Computed values

HfO<sub>2</sub> (amorphous, 6.7 surface OH per nm²), F atom (bonded to Cl, and to Hf of the surface) of intact adsorbed ClF3, adsorbate coverage of 0.84 per nm² by HSE06 ΔSCF on r2SCAN+rVV10 geometries (remark: its lab check passed, but had no case like this; one small patch, and a learned potential made the glass; at best metastable, as a reacted form is lower; less sure, as electrons probably drifted into a level that the hole pulls down) => E<sub>B</sub>(F 1s) (adsorbate-free surface E<sub>vac</sub> = 0, calibrated to one experimental line) 689.00 eV